{"formula": "fluorinated monoclinic HfO2(-111) with a surface F density of 18.3 × 10¹⁴ cm⁻²", "case": "Si atom (bonded to O and 3 C) of intact adsorbed SiMe3(OMe), coverage = 0.76/nm2", "xc": "r²SCAN ΔSCF on r²SCAN+rVV10 geometries", "remark": "not checked against measurements; the surface is metastable, as it has a lower form; a bond of the surface opens", "core-level Si 2p3/2 binding-energy shift (relative to Si bonded to O and 3 C in gaseous SiMe3(OMe)) [eV]": 1.81, "initial-state part of the Si 2p3/2 shift (relative to Si bonded to O and 3 C in gaseous SiMe3(OMe)) [eV]": 2.71, "final-state (screening) part of the Si 2p3/2 shift (relative to Si bonded to O and 3 C in gaseous SiMe3(OMe)) [eV]": -0.90}
{"formula": "α-quartz SiO2(0001) with 9.7 geminal silanols per nm²", "case": "Si atom (bonded to 2 F, and to O of the surface) of intact adsorbed SiF2, coverage 0.70 per nm²", "xc": "HSE06 ΔSCF on r²SCAN+rVV10 geometries", "remark": "not checked against measurements", "core-level Si 2p3/2 binding-energy shift (relative to Si bonded to 2 F in gaseous SiF2) [eV]": -2.18}
{"formula": "Si(111) with a full monolayer of Cl, one bound to each top Si atom", "case": "Si atom (in SiH3; bonded to 3 H, and to Si of the surface) of reacted Si2H6 (split into SiH3 (on Si) and ClH3Si (with Cl from the slab, with no bond to the surface)), coverage = 0.87/nm2", "xc": "PBEsol ΔSCF on r²SCAN+rVV10 geometries", "remark": "not checked against measurements; other products may be lower", "core-level Si 2p3/2 binding-energy shift (relative to Si bonded to 3 H and Si in gaseous Si2H6) [eV]": -1.48}